Calculated properties

Compound & Space group & System & Functional & Remark & Result \\
\hline
bixbyite In2O3 & - & Al–W defect pair (Al_In–W_In), charge +3, on the In site with 6 O at 2.13 to 2.23 Å, atom: Al with 5 O at 1.82 to 2.00 Å, part of the defect & PBEsol ΔSCF on r2SCAN geometries & such values missed their lab check, which had only other elements & Al 2p XPS chemical shift vs. Al on the In site (q = 0) 0.95 eV \\
wurtzite AlN & P63mc & S on N's site next to a vacancy of N, charge -2, atom: Al with 2 N at 2.07 to 2.11 Å, 1 S at 2.34 Å and 3 Al at 2.38 to 2.66 Å, 1.4 Å from the defect & HSE06 ΔSCF on r2SCAN geometries & such values missed their lab check, which had only other elements & Al 2p core-level shift relative to the perfect crystal -2.73 eV \\
amorphous Al2O3 on β-Ga2O3(-201) & - & Al atom (bonded to 4 O at 1.73 to 1.81 Å; 2.1 Å from the defect's centre; 4.0 Å into the amorphous Al2O3 from the interface) at an O vacancy (charge +2; 4.4 Å into the amorphous Al2O3 from the interface) in a stack & HSE06 ΔSCF & atoms' shifts narrowly missed their lab check; one small model of the interface; the glass has partly ordered; the frozen core made Al's shifts 12% off in test molecules & Al 2p chemical shift relative to the same atom in the absence of the defect 1.72 eV \\
rock-salt MgO & - & Al–N defect pair (Al_Mg–N_O), charge 0, atom: Al with 1 N at 1.90 Å and 5 O at 2.02 to 2.06 Å, part of the defect & HSE06 ΔSCF on r2SCAN geometries & such values missed their lab check, which had only other elements & Al 2p XPS chemical shift vs. Al on the Mg site (q = +1) -0.95 eV \\